Computed values

gas-phase abstraction Ru(MeCp)2 + OH → Ru(cyclo[C(CH2)CHCHCHCH])(MeCp) + H2O | PW6B95-D3(BJ)//ωB97X-D3(BJ) (remark: the same calculation in ωB97M-V missed its lab check on activation energies) | 298 K activation enthalpy for the doublet channel measured from the separated-reactant asymptote: -21.9 kJ/mol
the gas-phase addition VOCl3 + Si2H6 → V(SiH3O)(SiH3)Cl3 | ωB97M-V//ωB97X-D3(BJ) (remark: not checked against measurements) | Δ‡H at 298 K (singlet PES, referenced to separated reactants): 110.7 kJ/mol
gas-phase silylation reaction NiCl2 + SiH2Cl2 → Ni(SiHCl2)Cl + HCl | CCSD(T)//ωB97X-D3(BJ) (remark: not checked against measurements; its basis overbinds saddles with such heavy atoms, so the barrier is probably too low) | activation enthalpy ΔH‡ at 298 K for the triplet pathway from isolated reactants: 110.7 kJ/mol
gas-phase protolysis NbH3Cp2 + HCOOH → NbH3(HCOO)Cp + CpH | PW6B95-D3(BJ)//ωB97X-D3(BJ) (remark: the same calculation in ωB97M-V missed its lab check on activation energies; part of the path wasn't followed, so the barrier may be higher) | Δ‡H at 298 K (singlet PES, referenced to separated reactants): 161.8 kJ/mol
the gas-phase abstraction Cu(P(CH3)3)(acac) + H → Cu(P(CH2)(CH3)2)(acac) + H2, acac: acetylacetonate | PW6B95-D3(BJ)//ωB97X-D3(BJ) (remark: the same calculation in ωB97M-V missed its lab check on activation energies) | 298 K activation enthalpy for the doublet channel measured from the separated-reactant asymptote: 23.4 kJ/mol
the gas-phase protolysis ScCp3 + CH3OH → Sc(CH3O)Cp2 + CpH | r²SCAN-D4//ωB97X-D3(BJ) (remark: the same calculation in ωB97M-V missed its lab check on activation energies) | Δ‡H at 298 K (singlet PES, referenced to separated reactants): -44.1 kJ/mol
gas-phase silylation reaction InF3 + SiH2Cl2 → In(SiHCl2)F2 + HF | PW6B95-D3(BJ)//ωB97X-D3(BJ) (remark: not checked against measurements) | Δ‡H at 298 K (singlet PES, referenced to separated reactants): 82.7 kJ/mol
gas-phase abstraction Ru(acac)3 + H → Ru(CH3C(O)CHC(CH2)O)(acac)2 + H2, acac: acetylacetonate | PBE0-D3(BJ)//ωB97X-D3(BJ) (remark: the same calculation in ωB97M-V missed its lab check on activation energies) | activation enthalpy ΔH‡ at 298 K for the triplet pathway from isolated reactants: 12.3 kJ/mol
vapor-phase conversion of InCl3 and SiH2I2 into InCl2I and SiH2ClI by exchange of ligands | CCSD(T)//ωB97X-D3(BJ) (remark: not checked against measurements; its basis overbinds saddles with such heavy atoms, so the barrier is probably too low) | Δ‡H at 298 K (singlet PES, referenced to separated reactants): 19.3 kJ/mol
gas-phase reaction Al(CH3CH(CH3)O)(CH3)2 + SiCl(OSiH3)3 → Al(CH3CH(CH3)O)(CH3)Cl + Si(CH3)(OSiH3)3, second reactant: a molecular model of a chloride; surface modeled: silica | r²SCAN-D4//ωB97X-D3(BJ) (remark: not checked against measurements; another of the model's groups binds in the highest saddle, which may lie too low) | Δ‡H at 298 K (singlet PES, referenced to separated reactants): 45.0 kJ/mol
the gas-phase oxidative addition MoBr4 + H2O → MoH(OH)Br4 | PW6B95-D3(BJ)//ωB97X-D3(BJ) (remark: the same calculation in ωB97M-V missed its lab check on activation energies; a lower saddle may exist) | Δ‡H at 298 K (singlet PES, referenced to separated reactants): 202.1 kJ/mol
the gas-phase addition CrO2Cl2 + SiH2Cl2 → CrO(SiH2ClO)Cl3 | CCSD(T)//ωB97X-D3(BJ) (remark: not checked against measurements; part of the path wasn't followed, so the barrier may be higher; its basis overbinds saddles with such heavy atoms, so the barrier is probably too low) | Δ‡H at 298 K (singlet PES, referenced to separated reactants): 133.8 kJ/mol